[HSE] Ir8Pt(101) [No. 139], thickness t = 3.5 Å: density of states within about 0.2 eV of the Fermi energy = 0.619 states/eV per atom
[GGA-PBEsol] Mg4PdAu2 [R-3m], (0001) surface, 21.9 Å film: density of states within about 0.2 eV of the Fermi energy = 0.352 states/eV per atom